| Compound | Symmetry | Case | Method | Remark | Result |
|---|---|---|---|---|---|
| ThHfCl8 | I-4m2, #119 | +1% (110) biaxial strain | PET-OMat-S (machine-learned potential) | - | energy relative to the unstrained cell 0.734 meV/atom; mean in-plane stress, positive in tension 0.439 GPa |
| beta-SrCN2 | - | [11-20]–[0001] shear strain: +1.8% | BEEF-vdW | - | energy relative to the unstrained cell 0.099 meV/atom; shear stress 0.099 GPa |
| InAlN2 | R3m | -1.5% biaxial strain in the (10-10) plane | PBEsol | - | energy relative to the unstrained cell 5.987 meV/atom; mean in-plane stress, positive in tension -4.813 GPa |
| wolframite-type NbScO4 | - | uniaxial strain ∥ [001]: +2% | BLYP | - | energy relative to the unstrained cell 2.911 meV/atom; uniaxial stress, positive in tension 3.999 GPa |
| LiNbO3-type SnZnO3 | R3c, #161 | uniaxial strain ∥ [1-100]: +1.5% | rigid-ion Morse (force field) | - | energy relative to the unstrained cell 1.884 meV/atom; uniaxial stress, positive in tension 3.637 GPa |
| TlAsF6 | R-3 | -1.5% biaxial strain in the (11-20) plane | BEEF-vdW | - | energy relative to the unstrained cell 1.372 meV/atom; mean in-plane stress, positive in tension -0.465 GPa |
| Sc2AgAsSe2 | I-4m2, #119 | uniaxial strain ∥ [100]: +1% | optB86b-vdW | - | energy relative to the unstrained cell 0.184 meV/atom; uniaxial stress, positive in tension 0.209 GPa |
| SnLaRbBr6 | P312, #149 | +2% equibiaxial strain in (11-20), other strain components zero | PBEsol | - | energy relative to the unstrained cell 2.069 meV/atom; mean in-plane stress, positive in tension 0.388 GPa |
| rhombohedral perovskite NbKO3 | - | +2% (11-20) biaxial strain | PET-OMat-S (machine-learned potential) | - | energy relative to the unstrained cell 6.203 meV/atom; mean in-plane stress, positive in tension 3.449 GPa |
| Pb2CdS3 | Immm, #71 | +0.8% (001) biaxial strain | WC | - | energy relative to the unstrained cell 1.148 meV/atom; mean in-plane stress, positive in tension 0.936 GPa |
| BaAuNaTeSe | P2, #3 | uniaxial strain ∥ [010]: -0.8% | PBEsol | - | energy relative to the unstrained cell 0.121 meV/atom; uniaxial stress, positive in tension -0.153 GPa |
| stannite-type SnCdCu2Te4 | - | uniaxial strain ∥ [001]: +1.6% | LDA | - | energy relative to the unstrained cell 0.851 meV/atom; uniaxial stress, positive in tension 0.646 GPa |
| GaCuPdBa | R3m, #160 | -1.5% (0001) biaxial strain | TM | doubtful | energy relative to the unstrained cell 6.319 meV/atom |
| CaSr2O3 | P-3m1, #164 | +0.5% (0001) biaxial strain | rigid-ion Morse (force field) | - | energy relative to the unstrained cell 0.340 meV/atom; mean in-plane stress, positive in tension 0.668 GPa |
| ZnO | - | -3% equibiaxial strain in (10-10), other strain components zero | PET-OMAD-S (machine-learned potential) | - | energy relative to the unstrained cell 21.93 meV/atom; mean in-plane stress, positive in tension -10.52 GPa |
| MoWS4 | P-6m2, #187 | uniaxial [11-20] strain of -3%, laterally clamped | r2SCAN+rVV10 | - | energy relative to the unstrained cell 13.65 meV/atom; uniaxial stress, positive in tension -8.269 GPa |